Simulation summary

- amorphous SiO2 with 4.1 OH per nm², band of the antisymmetric deformation of CH3 bonded to O (6 modes per cell) at the reacting site after the step O-H* + Si(nPr)(OMe)3 → O-Si(OMe)3* + C3H8, 1.5 nm² cell: rev-vdW-DF2 (remark: such values missed their lab check in r2SCAN+rVV10; one small patch, and a learned potential made the glass; the product may have lower forms) ω_harm (intensity-weighted mean) 1444 1/cm